Calculated properties

* bare monoclinic ZrO2(-111), surface Zr atom (bonded to 6 O, and to Cl of the adsorbate; 1.3 Å below the adsorbate-free surface's top heavy atom) beside reacted HCl (split into Cl (on Zr) and H (on O)), coverage 0.75 per nm²: HSE06 ΔSCF on r2SCAN+rVV10 geometries (remark: its lab check passed, but had no case like this; its calibration, in a metal, may not carry over; other products may be lower; less sure for a transition metal in a compound) core-level Zr 3d5/2 binding energy (from the vacuum level of the adsorbate-free surface, calibrated to one measured line) 186.83 eV
* alpha-quartz SiO2(0001) bearing 9.7 geminal silanol groups per square nanometer, Zr atom (in C8H25N4Zr; bonded to 4 N, and to O of the surface) of reacted Zr(NMe2)4 (turned into C8H25N4Zr (with H from the slab, on O)), 0.70 nm⁻² coverage: PBEsol ΔSCF on r2SCAN+rVV10 geometries (remark: its lab check passed, but had no case like this; its calibration, in a metal, may not carry over; other products may be lower; less sure for a transition metal in a compound) core-level Zr 3d5/2 binding energy (from the vacuum level of the adsorbate-free surface, calibrated to one measured line) 185.26 eV